r2SCAN predicts that Co4NiPtGa6 (space group I4/mmm) (at 15 GPa) has a lattice constant a of 3.807 Å, a unit-cell parameter c of 18.88 Å, a volumetric mass density of 11.02 g/cc, a mean nearest-neighbour distance of 2.439 Å, a shortest Ga–X distance (X in the first shell) of 2.410 Å and a distance from Ga to its farthest first-shell neighbor of 2.978 Å.

r2SCAN predicts that KBeSb (space group #187) has a lattice constant a of 4.215 Å, a unit-cell parameter c of 5.432 Å, a volumetric mass density of 3.375 g/cc and a mean nearest-neighbour distance of 2.838 Å.

r2SCAN predicts that GeSi5 (space group P3m1) (at 1.5 GPa) has a lattice constant a of 3.852 Å, a unit-cell parameter c of 9.426 Å, a volumetric mass density of 2.921 g/cc, a mean nearest-neighbour distance of 2.348 Å, a shortest Si–X distance (X in the first shell) of 2.338 Å and a distance from Si to its farthest first-shell neighbor of 2.389 Å.

PBEsol predicts that Ga2AlN2P (space group Imm2) (+1.6% biaxial strain in the (001) plane) has a lattice constant a of 3.439 Å, a b of 10.30 Å, a unit-cell parameter c of 4.697 Å, a volumetric mass density of 4.498 g/cc, a mean nearest-neighbour distance of 1.999 Å and a shortest P–X distance (X in the first shell) of 2.292 Å.

r2SCAN gives TaSiP (space group #129) a lattice constant a of 3.425 Å, a unit-cell parameter c of 7.714 Å, a volumetric mass density of 8.808 g/cc and a mean nearest-neighbour distance of 2.551 Å.

r2SCAN predicts that Sc2TeSe3 (space group #1) (-4.5% biaxial strain in the (010) plane) has a lattice constant a of 6.436 Å, a b of 7.014 Å, a unit-cell parameter c of 7.257 Å, a volumetric mass density of 5.077 g/cc, a mean nearest-neighbour distance of 2.607 Å and a shortest Se–X distance (X in the first shell) of 2.376 Å.

HSE06 gives LiHSe (space group Cc) (+1.6% uniaxial strain along [001]) a lattice constant a of 5.843 Å, a b of 5.846 Å, a unit-cell parameter c of 6.499 Å, a volumetric mass density of 2.605 g/cc, a mean nearest-neighbour distance of 1.851 Å and a shortest H–X distance (X in the first shell) of 1.468 Å.

r2SCAN predicts that KRbH2F4 (space group #97) has a lattice constant a of 5.742 Å, a unit-cell parameter c of 6.993 Å, a volumetric mass density of 2.918 g/cc, a mean nearest-neighbour distance of 1.560 Å, a shortest H–X distance (X in the first shell) of 1.138 Å and a distance from H to its farthest first-shell neighbor of 1.138 Å.